First-principles data

Calculations on the (10-10) face of hexagonal lithium oxide (P-62m) with r2SCAN yield a VBM depth below vacuum of 2.50 eV.